Within HSE06 ΔSCF on r²SCAN+rVV10 geometries, a surface Hf atom (bonded to 3 O and 3 F, and to O of the adsorbate; 2.7 Å below the adsorbate-free surface's top heavy atom) beside intact adsorbed MoO2Cl2 on amorphous HfO₂ with 6.7 F atoms/nm² (adsorption density 0.84 nm⁻²) (remark: its lab check passed, but had no case like this; one small patch, and a learned potential made the glass; the surface is metastable, as it has a lower form; its calibration, in a metal, may not carry over; at best metastable, as a reacted form is lower; less sure for a transition metal in a compound) is found to have an EB(Hf 4f7/2) (adsorbate-free surface E_vac = 0, calibrated to one experimental line) of 22.64 eV. An O atom (bonded to 1 Ga and 3 Zn; 2.84 Å from the defect) at an O vacancy with one H 3.5 Å away (charge -1; as H on metal; the missing O was bonded to 2 Ga and 1 Zn; the metals nearest to the vacant site are Ga at 1.3 Å, Ga at 1.8 Å, Zn at 2.1 Å, Ga at 3.2 Å and Ga at 3.5 Å) in a-GaZnO (Ga:Zn = 2:1) was studied in r2SCAN (remark: not checked against measurements; a learned potential made the glass; metals trap two of the electrons; without the cell's charged background, about 0.2 eV higher per unit of positive charge; with the core hole its sign may differ), where its initial-state ΔBE(O 1s) vs. the O mean in the defect-free film equals 0.03 eV and its initial-state oxygen 1s core-electron binding energy minus that of the same atom without the defect equals -0.03 eV. Within harmonic transition-state theory on RPBE//rev-vdW-DF2, the surface reaction MoO₂I₂_ads → MoO₂I_ads + I_ads on Mo(321) with 10.8 × 10¹⁴ cm⁻² of preadsorbed O (cell cross-section 1.11 nm^2) (remark: the layer rearranges into a higher form than its reference, and a lower one may exist; may be too fast, as any rise to the separated fragments isn't counted) is found to have a log10 of the reactive sticking coefficient at 300 °C, neglecting site blocking by the layer of -0.6. The recoil ejection of SiF2 from the surface of reconstructed amorphous SiO₂ with free OH, plus 5.5 HF per nm² (1.45 nm² cell, 0 K, one simulation of a 19.89 eV kick along the outward normal to the whole SiF₂ unit, which is anchored by 2 Si-O bonds and whose Si sits 2.10 Å below the top atom) was studied in r²SCAN molecular dynamics (remark: a learned potential made the glass), where its polar angle of the SiF₂O flight direction upon escape from the surface equals 49 °, its in-plane translational energy of SiF₂O on leaving the surface equals 1.75 eV, its KE_rot + KE_vib of SiF₂O as it clears the surface equals 1.07 eV, its instantaneous kinetic energy of the substrate atoms as the SiF₂O breaks clear equals 3.44 eV and its largest displacement of any substrate atom when the SiF₂O fragment breaks free of the surface equals 1.96 Å.